{"formula": "hafnium oxide (HfO₂)", "sg": "Pmn2₁", "case": "+2.25% shear strain between [100] and [010]", "xc": "MVS", "remark": "doubtful", "hole effective mass (harmonic mean over directions) [m₀]": 2.986}
{"formula": "potassium aluminum telluride (KAlTe₂)", "sg": "P4₂/m", "case": "+3% biaxial strain in the (001) plane, other dimensions held", "xc": "mBJ", "hole effective mass (harmonic mean over directions) [m₀]": 1.287}
{"formula": "PbSc2ZrO6", "sg": "R32", "xc": "r2SCAN", "hole effective mass (harmonic mean over directions) [m₀]": 3.004}
{"formula": "cesium copper phosphide (CsCu₂P)", "sg": "I4₁/amd", "xc": "WC", "remark": "doubtful", "hole effective mass (harmonic mean over directions) [m₀]": 0.769}
{"formula": "C12H28NiP2Se4", "sg": "P21/c", "case": "at 4.5 GPa", "xc": "rVV10", "remark": "doubtful: the cell isn't fully relaxed", "hole effective mass (harmonic mean over directions) [m₀]": 7.826}
{"formula": "WMo₃S₆Se₂", "sg": "Imm2", "case": "at 1 GPa", "xc": "rev-vdW-DF2", "hole effective mass (harmonic mean over directions) [m₀]": 0.769}
{"formula": "Mg₃Sn₄GeO₈", "sg": "Pm", "xc": "rev-vdW-DF2", "remark": "doubtful", "hole effective mass (harmonic mean over directions) [m₀]": 1.509}
{"formula": "cadmium indium tantalum oxide (Cd₂InTaO₆)", "sg": "R3", "xc": "LDA", "hole effective mass (harmonic mean over directions) [m₀]": 3.075}